First-principles data

Cs6OSTe (P3m1)
functional: hybrid DFT (HSE06)
remark: doubtful: it includes the strain energy of another functional's geometry
energy relative to the composition-weighted average of Cs6OTe2 and Cs6OS2 in their P-3m1 forms: 12.26 meV per atom